First-principles data

formula; space group; functional; result
Mg₂Cd₄SeSTe₄; #8; DFT (PBEsol); ΔH_f -0.63 eV per atom
Sc2GeS; R-3m; DFT (PBEsol); "N(E) within ~0.2 eV of E_F 0.339 states/eV per atom; mean Fermi speed 4.196 10⁵ m/s; G_VRH 41.82 GPa; polycrystalline Young's modulus (Hill) 108.6 GPa; C11 127.9 GPa; C12 67.88 GPa"
TaTiC; #157; DFT (r2SCAN); volume 13.4 Å³ per atom
K₃VO₄; #44; DFT (PBEsol); electron effective mass m* 0.69 m_0